Computed values

With HSE06 (relaxed in HSE06) + transition-state theory with r2SCAN prefactors, we obtain for vacant O site in amorphous In–Ga–Zn oxide (In:Ga:Zn = 2:3:1) (174-atom supercell, sample 3) (remark: a learned potential made the glass; not checked against measurements) a diffusion activation energy of the defect (charge state +2, 100–400 °C) of 1.30 eV and a log D_0 (base 10, D_0 in cm²/s) from the Arrhenius relation D = D_0 exp(-E_a/kT), q = +2, 100 to 400 °C of -3.0.
With HSE06, we obtain for diffusion of interstitial Ca in 4H-silicon carbide (path: the lowest for long-range travel within one plane, charge +2) (remark: a rival form or path lies close; not checked against measurements) a minimum eigenvalue of ΔP_ij = P_ij(saddle) − ⟨P_ij(ground state)⟩, averaged over orientations, P being the elastic dipole tensor (positive for expansion) of -1.5 eV, a second-largest eigenvalue of the migration dipole tensor P_sad − ⟨P_gs⟩, ground state averaged over its orientations, positive sign for dilation of 0.4 eV and a maximum eigenvalue of the elastic dipole difference P_saddle − ⟨P_gs⟩, with ⟨ ⟩ the average over orientations (positive = expansive) of 22.2 eV.
Calculations on TiCl4 on unpassivated amorphous Al2O3 (0.90 intact molecules per nm²) with RPBE-D3//r2SCAN+rVV10 (remark: not checked against measurements; one small patch, and a learned potential made the glass; at best metastable, as a reacted form is lower in r2SCAN+rVV10) yield an E_ads (negative for stable adsorption) of -1.96 eV.
Calculations on bis(ethylcyclopentadienyl)ruthenium adsorbed on a full inhibitor layer of HCOOH (bound by HCOOH + OH* → CHO2* + H2O; 4.1 per nm²), less one molecule per cell, on a-SiO2 with an OH site density of 4.1 sites/nm² (slab cell with a surface area of 1.45 nm²) with transition-state theory on HSE06-D3(BJ)//r2SCAN+rVV10 (remark: not checked against measurements; one patch of a glass that a learned potential made; the slab has a lower form; with estimated vibrations) yield an Arrhenius E_a for molecular desorption at 250 °C of 0.79 eV, a decadic logarithm of the molecular desorption rate constant in s⁻¹ at 150 °C of 8.8, a decadic logarithm of the molecular desorption rate constant in s⁻¹ at 250 °C of 10.6 and a decadic logarithm of the molecular desorption rate constant in s⁻¹ at 350 °C of 11.9.
With r²SCAN, we obtain for an O atom (bonded to 2 In and 1 Zn; 3.60 Å from the defect) at interstitial H (charge -1; as H on metal; nearest metals In at 1.9 Å, In at 2.0 Å, In at 2.8 Å, In at 3.1 Å and In at 3.4 Å) in amorphous In-Ga-Zn oxide (In:Ga:Zn = 2:2:1) (remark: not checked against measurements; a learned potential made the glass; usually not the lowest form at this charge; without the cell's charged background, about 0.2 eV higher per unit of positive charge; with the core hole its sign may differ) a ΔE_B(O 1s, initial state) with respect to the pristine-film O average of -0.22 eV and an initial-state O 1s core-level shift (CLS) from the same atom's binding energy in the pristine structure of 0.12 eV.
Calculations on vacancy-mediated Ge diffusion on the Ir sublattice in fcc iridium (path: the lowest for long-range travel) with RPBE (remark: the same calculation in PBEsol missed its lab check) yield a migration volume (positive if pressure raises the barrier) of 2.8 Å³, a strain derivative of the migration barrier for biaxial strain in the (111) plane (tensile positive), minimum over orientations of -153 meV/%, a highest slope of migration energy vs. tensile biaxial strain in the (111) plane among hop orientations of -29 meV/%, a minimum strain derivative of the migration barrier over orientations, uniaxial stress along [100] (tensile strain positive) of -112 meV/% and a maximum strain derivative of the migration barrier over orientations, uniaxial stress along [100] (tensile strain positive) of 17 meV/%.
Calculations on a single Nb adatom on bare θ-TaN(0001), ending in Ta with rev-vdW-DF2 yield a nearest-neighbor Ta distance at the lowest-energy site of 2.68 Å, a vertical distance above the outermost atom of the clean surface, at the minimum-energy site of 2.02 Å, a QTAIM (Bader) charge at the minimum-energy site of -0.04 e and an absolute Hirshfeld spin moment of the adatom at its most stable site of 0.86 Bohr magnetons.
Calculations on a surface Zr atom (bonded to 6 O and H; 1.3 Å below the adsorbate-free surface's top heavy atom) beside reacted B2H6 (rearranged) on hydroxylated (-111) face of monoclinic-phase ZrO2 bearing 4.5 bridging OH groups per square nanometer (0.75 nm⁻² coverage) with r2SCAN+rVV10 (remark: other products may be lower) yield a shortest Zr-O bond distance of 2.01 Å, a largest bond length d(Zr–O) of 2.30 Å and a Zr–H bond length of 2.28 Å.
Calculations on tetragonal (P42/nmc) HfO2 with La on 6.25% of the cation sites and compensating vacancies on 1.56% of the O sites (clamped to the polar phase's (001) plane at -3% biaxial strain, in its own lowest orientation, one quasi-random Hf30La2O63 cell) with r2SCAN+rVV10 (remark: not checked against measurements; the tetragonal cell is distorted, and is tetragonal only on average) yield a shortest pseudocubic lattice parameter of 4.892 Å, an intermediate-length cell edge in the pseudocubic setting of 5.106 Å and a longest pseudocubic lattice constant of 5.211 Å.
Calculations on a complex of N at the O position and a H interstitial (N_{O}–H_{i}) in magnesium oxide (Fm-3m) (charge 0, C3v symmetry, local vibrational mode: the highest of 2, mainly a stretch of N-H) with PBEsol at r2SCAN's lattice yield a harmonic frequency of 3304 cm-1.
Calculations on gaseous Hf(CH2Ph)Cl3⁻ (doublet, rearranged, anion of: (benzyl)trichlorohafnium) with ωB97X-D3(BJ) yield a minimum Hf-C distance of 2.273 Å and a minimum Hf-Cl distance of 2.401 Å.
With HSE06, we obtain for interstitial H in a non-crystalline In-Ga-Zn mixed oxide (In:Ga:Zn = 4:2:3 by moles of metal) (remark: a learned potential made the glass; not checked against measurements; the RPA puts such levels lower in energy) a standard deviation over sites of the (+1/-1) transition level (only hydride configurations counted for charge -1) of 0.21 eV.
Calculations on the gas-phase dissociative electron attachment e⁻ + NbO(OH) → Nb(OH)⁻ + O with ωB97M-V//ωB97X-D3(BJ) (remark: not checked against measurements) yield a minimum energy thermochemically required for the reaction at 0 K of 6.64 eV.
With r²SCAN, we obtain for Au on W's site in amorphous W2N (mean over sites) (remark: a learned potential made the glass) a Bader charge of Au of -0.99 e, a Bader atomic volume of Au of 19.0 Å³, a magnetic moment of Au of 0.0 Bohr magnetons and a d_NN of Au of 2.57 Å.
With r²SCAN, we obtain for V_O + H near the interface of a-HfO2 on a-InGaZn4O7 (within non-crystalline InGaZn4O7, 1.8 Å from interface no. 1) (remark: one site in one model; one charge is only metastable; the glass itself may hold the carrier; the passivant doesn't stay bonded at the defect; includes a wider rearrangement of the stack; the same calculation in HSE06 missed its lab check) a (+3/+1) charge transition level above the VBM of amorphous InGaZn4O7 of 1.77 eV.
Calculations on an O atom (bonded to 2 Ga and 1 Zn; 3.83 Å from the defect) at interstitial H (charge +1; as a hydroxyl; nearest metals Ga at 2.3 Å, Zn at 2.3 Å, Ga at 2.4 Å, Ga at 2.6 Å and Zn at 2.8 Å) in amorphous Ga-Zn oxide (Ga:Zn = 1:1) with r²SCAN (remark: such values missed their lab check; a learned potential made the glass) yield a ¹⁷O quadrupolar coupling constant C_Q of 4.48 MHz and an asymmetry parameter of the nuclear quadrupole interaction of 0.58.
With ωB97M-V//ωB97X-D3(BJ), we obtain for the gas-phase Br-loss channel [SnBrI2]⁺ → [SnI2]⁺ (isomerized) + Br (remark: not checked against measurements) a D(0 K) of 2.40 eV.
With r2SCAN+rVV10, we obtain for the band of the O-H stretch of OH bonded to Hf (3 modes per cell) on (-111) facet of monoclinic HfO2 hydroxylated to 2.3 terminal and 2.3 bridging OH sites per nm² (A_cell = 1.3 nm²) a ⟨d⟩ of the stretching bonds of 0.961 Å and a Cartesian harmonic force constant k coupling the two atoms along their bond of 49.7 eV/Å².
Calculations on Fe at the In position (Fe_{In}) in zincblende indium phosphide (net magnetization 5 μB (q = 0), 4 μB (q = -1)) with DD-r2SCAN (remark: this level is far from its measurements; such values missed their lab check) yield a vertical emission energy for recombination of a conduction band electron with the defect in charge state 0 of 0.55 eV, a vertical photoionisation energy for electron release from charge state -1 of 0.77 eV, a vertical PL energy, valence band hole captured by the defect at q = -1 of 0.71 eV and a vertical optical transition energy for hole ionization at q = 0 of 0.93 eV.
With ωB97X-D3(BJ), we obtain for the transition state of the gas-phase oxygen transfer MoOCl4 + CO → MoCl4 + CO2 (via the spin-triplet route) an interatomic distance R(Mo-O) of the cleaving bond of 1.80 Å, a Mayer bond order of the scissile molybdenum–oxygen bond of 1.20, a distance between the C and O atoms of the bond being made of 1.91 Å and a Mayer bond order between the bond-forming C and O atoms of 0.37.
With r2SCAN-D4/SMD//B3LYP-D4, we obtain for the aqueous cleavage of the Si-H bond of SiH(SiH3)2-H (a cluster model of silicon) by OH⁻ (6 further explicit waters, etchant at 1 mol/L, associative path) (remark: this method missed its lab check) a largest free energy barrier at 25 °C measured from the reactants or any preceding minimum of 60.3 kJ mol⁻¹ and a log10 k (Eyring, per bond, k in s⁻¹, 25 °C, 1 M etchant) of 2.2.
Calculations on the gas-phase reaction MoOI3 → MoOI2 + I with RPBE//PBE0-D3(BJ) (remark: not checked against measurements) yield a 298 K enthalpy of reaction of 200.9 kJ mol⁻¹.
Calculations on an O atom (bonded to 2 In and 1 Ga; to 3 In and 1 Ga without the defect; 2.91 Å from the defect) at interstitial H (charge -1; as a hydroxyl; nearest metals Zn at 2.4 Å, Ga at 2.6 Å, In at 2.6 Å, In at 2.9 Å and Zn at 3.2 Å) in glassy InGaZnO4 with LAK on r2SCAN geometries (remark: such values missed their lab check; a learned potential made the glass; it may ionize in a larger cell; metals trap two of the electrons, and in HSE06 such forms are almost never as stable as charge +1; includes a lasting rearrangement of the glass) yield a ¹⁷O quadrupolar coupling constant C_Q of 4.01 MHz.
With r2SCAN+rVV10, we obtain for a B atom (in B2H4; bonded to 2 H and B, and to 2 Ru of the surface) of reacted B2H6 (split into B2H4 (on Ru) and 2 × H (on Ru)) on bare RuAl(110) (coverage 1.00 per nm²) (remark: other products may be lower) a shortest B-H bond distance of 1.32 Å, a largest bond length d(B–H) of 1.43 Å, a B–B bond length of 1.72 Å, a shortest B–Ru_surf bond distance of 2.02 Å, a longest B–Ru bond length to the surface of 2.05 Å and a height relative to the topmost heavy atom of the surface before adsorption of 1.6 Å.
With r2SCAN+rVV10, we obtain for a free-standing (100) slab of polar orthorhombic (Pca21) Hf0.5Zr0.5O2 with 6 cation layers (polar axis along c, alternating Hf and Zr planes, 2 HF adsorbed per 26 Å² surface cell on each side) (remark: not checked against measurements; sensitive to the arrangement of H) a vacuum level difference between the polar faces (positive minus negative) of -0.18 eV and an IE shift vs. bare film (from bulk E_v, avg. of both faces) of -0.29 eV.
Calculations on a 3-layer stack of H-MoTe2 in AbA BcB CaC stacking (registry given bottom first, anions in caps, symmetric dual-gate FET doping, electronic T = 300 K, frozen ions) with rev-vdW-DF2 with spin-orbit coupling (remark: not checked against measurements) yield a fractional carrier population of layer 1 from the bottom at an n-type doping of 1×10¹³ cm⁻² of 0.41, a fractional carrier population of layer 2 from the bottom at an n-type doping of 1×10¹³ cm⁻² of 0.43, a fractional carrier population of layer 3 from the bottom at an n-type doping of 1×10¹³ cm⁻² of 0.17, a fractional carrier population of layer 1 from the bottom at an n-type doping of 3×10¹³ cm⁻² of 0.40, a fractional carrier population of layer 2 from the bottom at an n-type doping of 3×10¹³ cm⁻² of 0.40 and a fractional carrier population of layer 3 from the bottom at an n-type doping of 3×10¹³ cm⁻² of 0.20.
Calculations on the gas-phase dissociative ionization e⁻ + Mn(EtCp)2 → Mn(EtCp)⁺ + EtCp + 2 e⁻ with PBE0-D3(BJ)//ωB97X-D3(BJ) (remark: not checked against measurements; a ground state's spin is unsure) yield a minimum energy thermochemically required for the reaction at 0 K of 9.08 eV.
With ωB97M-V//ωB97X-D3(BJ), we obtain for the gas-phase dissociative electron attachment e⁻ + HOCO → CO2 + H⁻ (parent molecule: hydroxyformyl radical) (remark: not checked against measurements) a minimum energy thermochemically required for the reaction at 0 K of -0.80 eV.
Calculations on the formation of [Hf(C4H3O6)(OH)2(H2O)]⁻ from [Hf(C4H3O6)(OH)(H2O)4] in aqueous solution with release of 2 H2O and one H⁺ (ligand, in any protonation state: L-tartrate) with PBE0-D3(BJ)/SMD//B3LYP-D4 with 12 explicit outer waters (remark: the same calculation in ωB97M-V/SMD missed its lab check; the method's mean absolute error on like measurements is 2.2 log units) yield an ionisation constant pKa at 25 °C of -0.8.
Calculations on the gas-phase dissociation GaH2(NHMe) → GaH2 + NHMe with CCSD(T)//ωB97X-D3(BJ) (remark: not checked against measurements) yield a ΔE_diss(0 K) of 3.78 eV.
Calculations on a stack of amorphous HfO2 between TiN(001) electrodes (interface 2) with HSE06 (remark: one small model of the interface; this method failed its lab check on electron barriers) yield an energy separation of the Fermi level above the oxide valence band maximum of 4.55 eV.
With PBEsol on r2SCAN geometries, we obtain for Cu replacing Sc at an intrinsic superlattice stacking fault with (111) fault plane in scandium trialuminide (Pm-3m) (fault vector 1/3[-1-12]) (remark: not checked against measurements; a lower structure may be missing) a segregation energy at the site closest to the fault plane (negative = bound) of -0.422 eV.